{"compound": "EtCpH adsorbed on Ni/Si-terminated NiSi(010) (axes b < a < c)", "system": "EtCpH: 1-ethylcyclopentadiene", "method": "rev-vdW-DF2", "zero-point energy change on adsorption [eV]": 0.04, "net Bader charge on the adsorbate [e]": -1.24, "work function change on adsorption (one adsorbate per 1.16 nm²) [eV]": -0.76, "highest harmonic wavenumber of the adsorbate [cm-1]": 3053}
{"compound": "BH3 adsorbed on Ru(10-11)", "method": "rev-vdW-DF2", "zero-point energy change on adsorption [eV]": 0.03, "net Bader charge on the adsorbate [e]": -0.29, "work function change on adsorption (one adsorbate per 0.93 nm²) [eV]": -0.11, "highest harmonic wavenumber of the adsorbate [cm-1]": 2003}
{"compound": "Hacac adsorbed on Si-terminated CoSi2(111)", "system": "Hacac: acetylacetone (enol)", "method": "rev-vdW-DF2", "zero-point energy change on adsorption [eV]": 0.02, "net Bader charge on the adsorbate [e]": -0.99, "work function change on adsorption (one adsorbate per 1.12 nm²) [eV]": -0.85, "highest harmonic wavenumber of the adsorbate [cm-1]": 3043}
{"compound": "CH₂CHOH adsorbate on Ni(111)", "method": "rev-vdW-DF2", "zero-point energy change on adsorption [eV]": -0.02, "net Bader charge on the adsorbate [e]": -0.15, "work function change on adsorption (one adsorbate per 0.85 nm²) [eV]": -0.48, "highest harmonic wavenumber of the adsorbate [cm-1]": 3418}
{"compound": "cyclo[CH(CH2CH3)CH2CH2CH2CH2CH2] adsorbed on Mo(110)", "method": "rev-vdW-DF2", "zero-point energy change on adsorption [eV]": -0.09, "net Bader charge on the adsorbate [e]": -0.08, "work function change on adsorption (one adsorbate per 1.12 nm²) [eV]": -0.84, "highest harmonic wavenumber of the adsorbate [cm-1]": 3013}
{"compound": "Al(CH₃)Cl₂ adspecies on the Al termination of Al₃Ti(110)", "method": "rev-vdW-DF2", "zero-point energy change on adsorption [eV]": 0, "net Bader charge on the adsorbate [e]": -1.07, "work function change on adsorption (one adsorbate per 1.4 nm²) [eV]": 0.34, "highest harmonic wavenumber of the adsorbate [cm-1]": 3002}
{"compound": "C₂H₄ adsorbed on Ru/Si-terminated CsCl-type RuSi(110)", "method": "rev-vdW-DF2", "zero-point energy change on adsorption [eV]": 0.07, "net Bader charge on the adsorbate [e]": -0.10, "work function change on adsorption (one adsorbate per 0.97 nm²) [eV]": -0.44, "highest harmonic wavenumber of the adsorbate [cm-1]": 3111}
{"compound": "SiHBr₃/t-MoSi₂(112) (Si-terminated)", "method": "rev-vdW-DF2", "zero-point energy change on adsorption [eV]": 0.02, "net Bader charge on the adsorbate [e]": -0.02, "work function change on adsorption (one adsorbate per 1.24 nm²) [eV]": -0.34, "highest harmonic wavenumber of the adsorbate [cm-1]": 2209}
{"compound": "SiH₃OC(CH₃)(CHC(CH₃)(O))(ads) on Cu(111)", "method": "rev-vdW-DF2", "remark": "a lower, chelated state may have been missed; some starts fell apart, so it may be short-lived", "zero-point energy change on adsorption [eV]": -0.09, "net Bader charge on the adsorbate [e]": -0.21, "work function change on adsorption (one adsorbate per 0.9 nm²) [eV]": -0.95, "highest harmonic wavenumber of the adsorbate [cm-1]": 3076}
{"compound": "H₂O₂ adsorbate on Rh(111)", "method": "rev-vdW-DF2", "remark": "some starts fell apart, so it may be short-lived", "zero-point energy change on adsorption [eV]": 0.01, "net Bader charge on the adsorbate [e]": -0.02, "work function change on adsorption (one adsorbate per 1.01 nm²) [eV]": 0.01, "highest harmonic wavenumber of the adsorbate [cm-1]": 3473}
{"compound": "CO on Al/Ir-terminated IrAl(110)", "method": "rev-vdW-DF2", "zero-point energy change on adsorption [eV]": 0.08, "net Bader charge on the adsorbate [e]": -0.19, "work function change on adsorption (one adsorbate per 1.02 nm²) [eV]": 0.11, "highest harmonic wavenumber of the adsorbate [cm-1]": 1995}
{"compound": "H₂ adsorbate on the aluminum-terminated (001) face of θ-CuAl₂", "method": "rev-vdW-DF2", "zero-point energy change on adsorption [eV]": 0.03, "net Bader charge on the adsorbate [e]": -0.02, "work function change on adsorption (one adsorbate per 1.46 nm²) [eV]": -0.02, "highest harmonic wavenumber of the adsorbate [cm-1]": 4263}
{"compound": "CH₃CHO adspecies on the Si-terminated (011) surface of IrSi (cell axes b < a < c)", "method": "rev-vdW-DF2", "zero-point energy change on adsorption [eV]": 0.07, "net Bader charge on the adsorbate [e]": -0.88, "work function change on adsorption (one adsorbate per 1.57 nm²) [eV]": -0.01, "highest harmonic wavenumber of the adsorbate [cm-1]": 3006}
{"compound": "CH₃CH₂CH₃ adsorbate on a Sc/Si-terminated ScSi(010) slab (bulk axes c < a < b)", "method": "rev-vdW-DF2", "remark": "the program warned about an electronic state", "zero-point energy change on adsorption [eV]": 0.02, "net Bader charge on the adsorbate [e]": -0.14, "work function change on adsorption (one adsorbate per 1.16 nm²) [eV]": -0.39, "highest harmonic wavenumber of the adsorbate [cm-1]": 3001}
{"compound": "Al(N(CH3)2)Cl2 adsorbed on Al-terminated γ-TiAl(110)", "method": "rev-vdW-DF2", "zero-point energy change on adsorption [eV]": 0.02, "net Bader charge on the adsorbate [e]": -1.14, "work function change on adsorption (one adsorbate per 1.37 nm²) [eV]": 0.17, "highest harmonic wavenumber of the adsorbate [cm-1]": 3005}
{"compound": "Ir(EtCp)(cod) adsorbed on Ir(211)", "system": "cod: 1,5-cyclooctadiene", "method": "rev-vdW-DF2", "zero-point energy change on adsorption [eV]": -0.12, "net Bader charge on the adsorbate [e]": -0.16, "work function change on adsorption (one adsorbate per 1.82 nm²) [eV]": -1.15, "highest harmonic wavenumber of the adsorbate [cm-1]": 3020}
{"compound": "RuH₂(PF₃)₄ adspecies on the Al termination of RuAl(100)", "method": "rev-vdW-DF2", "remark": "some starts fell apart, so it may be short-lived", "zero-point energy change on adsorption [eV]": -0.05, "net Bader charge on the adsorbate [e]": -0.33, "work function change on adsorption (one adsorbate per 1.61 nm²) [eV]": -0.01, "highest harmonic wavenumber of the adsorbate [cm-1]": 1905}
{"compound": "SiClF3 adsorbed on Co/Si-terminated CoSi(100)", "method": "rev-vdW-DF2", "zero-point energy change on adsorption [eV]": 0.02, "net Bader charge on the adsorbate [e]": -0.03, "work function change on adsorption (one adsorbate per 1.17 nm²) [eV]": -0.24, "highest harmonic wavenumber of the adsorbate [cm-1]": 972}
{"compound": "atomic I adsorbed on Mo/N-terminated β-Mo2N(001)", "method": "rev-vdW-DF2", "zero-point energy change on adsorption [eV]": 0.01, "net Bader charge on the adsorbate [e]": -0.41, "work function change on adsorption (one adsorbate per 1.08 nm²) [eV]": 0.02, "highest harmonic wavenumber of the adsorbate [cm-1]": 102}
{"compound": "CH₃/t-WSi₂(112) (Si-terminated)", "method": "rev-vdW-DF2", "zero-point energy change on adsorption [eV]": 0.16, "net Bader charge on the adsorbate [e]": -0.63, "work function change on adsorption (one adsorbate per 1.24 nm²) [eV]": -0.17, "highest harmonic wavenumber of the adsorbate [cm-1]": 3027}
{"compound": "SiBr3N(CH3)2 adsorbed on Si-terminated C49-TiSi2(021) (axes a < c < b)", "method": "rev-vdW-DF2", "zero-point energy change on adsorption [eV]": 0.02, "net Bader charge on the adsorbate [e]": -0.01, "work function change on adsorption (one adsorbate per 1.36 nm²) [eV]": -0.32, "highest harmonic wavenumber of the adsorbate [cm-1]": 3031}
{"compound": "AlF₃ on Al/Rh-terminated RhAl(110)", "method": "rev-vdW-DF2", "zero-point energy change on adsorption [eV]": 0.02, "net Bader charge on the adsorbate [e]": -0.39, "work function change on adsorption (one adsorbate per 1.01 nm²) [eV]": 0.68, "highest harmonic wavenumber of the adsorbate [cm-1]": 833}
{"compound": "Al(CH₃)₃ adsorbate on W(110)", "method": "rev-vdW-DF2", "remark": "some starts fell apart, so it may be short-lived", "zero-point energy change on adsorption [eV]": -0.01, "net Bader charge on the adsorbate [e]": 0.00, "work function change on adsorption (one adsorbate per 1.14 nm²) [eV]": -0.71, "highest harmonic wavenumber of the adsorbate [cm-1]": 3007}
{"compound": "RhH(PF₃)₄ on Si-terminated MnP-type RhSi(011), axes b < a < c", "method": "rev-vdW-DF2", "zero-point energy change on adsorption [eV]": -0.03, "net Bader charge on the adsorbate [e]": -0.17, "work function change on adsorption (one adsorbate per 1.58 nm²) [eV]": -0.16, "highest harmonic wavenumber of the adsorbate [cm-1]": 1507}
{"compound": "CH2NH adsorbed on Si-terminated ZrSi2(021) (axes c < a < b)", "method": "rev-vdW-DF2", "zero-point energy change on adsorption [eV]": 0.08, "net Bader charge on the adsorbate [e]": -1.28, "work function change on adsorption (one adsorbate per 0.92 nm²) [eV]": -0.61, "highest harmonic wavenumber of the adsorbate [cm-1]": 3351}
{"compound": "cyclo[C(CH₃)(SiH₃)CHCHCHCH]* on Si-terminated PtSi(011) (lattice axes b < a < c)", "method": "rev-vdW-DF2", "zero-point energy change on adsorption [eV]": 0.02, "net Bader charge on the adsorbate [e]": -1.02, "work function change on adsorption (one adsorbate per 1.58 nm²) [eV]": -0.47, "highest harmonic wavenumber of the adsorbate [cm-1]": 3107}
{"compound": "SiBr₂ adspecies on the Si termination of NbSi₂(101̄2)", "method": "rev-vdW-DF2", "zero-point energy change on adsorption [eV]": 0.03, "net Bader charge on the adsorbate [e]": -0.34, "work function change on adsorption (one adsorbate per 1.53 nm²) [eV]": -0.03, "highest harmonic wavenumber of the adsorbate [cm-1]": 444}
{"compound": "N2 adsorbed on N/Ti-terminated TiN(100)", "method": "rev-vdW-DF2", "zero-point energy change on adsorption [eV]": 0.04, "net Bader charge on the adsorbate [e]": -0.22, "work function change on adsorption (one adsorbate per 1.07 nm²) [eV]": 0.23, "highest harmonic wavenumber of the adsorbate [cm-1]": 2142}
{"compound": "AlH2(N(CH3)2) adsorbed on Al/Sc-terminated Al3Sc(111)", "method": "rev-vdW-DF2", "zero-point energy change on adsorption [eV]": 0.05, "net Bader charge on the adsorbate [e]": -0.55, "work function change on adsorption (one adsorbate per 1.16 nm²) [eV]": -0.26, "highest harmonic wavenumber of the adsorbate [cm-1]": 2992}
{"compound": "AlH(CH3)Cl adsorbed on Al/Ni-terminated NiAl(110)", "method": "rev-vdW-DF2", "zero-point energy change on adsorption [eV]": 0.03, "net Bader charge on the adsorbate [e]": 0.04, "work function change on adsorption (one adsorbate per 0.94 nm²) [eV]": -0.04, "highest harmonic wavenumber of the adsorbate [cm-1]": 3011}
{"compound": "Co(Me-amd)2 adsorbed on Al/Co-terminated CoAl(110)", "system": "Me-amd: N,N'-dimethylacetamidinate", "method": "rev-vdW-DF2", "zero-point energy change on adsorption [eV]": 0.12, "net Bader charge on the adsorbate [e]": -0.67, "work function change on adsorption (one adsorbate per 1.6 nm²) [eV]": -1.61, "highest harmonic wavenumber of the adsorbate [cm-1]": 3071}
{"compound": "CpH adsorbed on Hf/N-terminated HfN(100)", "method": "rev-vdW-DF2", "remark": "the program warned about an electronic state", "zero-point energy change on adsorption [eV]": -0.03, "net Bader charge on the adsorbate [e]": -1.19, "work function change on adsorption (one adsorbate per 1.03 nm²) [eV]": 0.30, "highest harmonic wavenumber of the adsorbate [cm-1]": 3065}